Calculations on tetragonal BaCuIn6 in P4/mmm with DFT (r2SCAN) yield a modulus of elasticity in shear of 25.2 GPa, an elastic modulus of 64.3 GPa, a Poisson ratio (ν) of 0.28, a mass per unit volume of 6.98 g/cm³, a bulk modulus of 47.8 GPa and a universal elastic anisotropy (A_U) of 0.12.

Calculations on orthorhombic CaV2O5 in Pmmn with r2SCAN+U yield a modulus of elasticity in shear of 48.9 GPa, an elastic modulus of 122 GPa, a Poisson ratio (ν) of 0.25, a mass per unit volume of 3.69 g/cm³, a bulk modulus of 70.4 GPa and a universal elastic anisotropy (A_U) of 1.1.

Calculations on monoclinic SnSbSe3 in P21/m with r2SCAN+rVV10 yield a modulus of elasticity in shear of 11.8 GPa, an elastic modulus of 32.1 GPa, a Poisson ratio (ν) of 0.36, a mass per unit volume of 5.93 g/cm³, a bulk modulus of 36.1 GPa and a universal elastic anisotropy (A_U) of 0.52.

With DFT (r2SCAN), we obtain for tetragonal MgRu2Ga2 in P4/mbm a modulus of elasticity in shear of 80.7 GPa, an elastic modulus of 208 GPa, a Poisson ratio (ν) of 0.29, a mass per unit volume of 8.27 g/cm³, a bulk modulus of 165 GPa and a universal elastic anisotropy (A_U) of 0.37.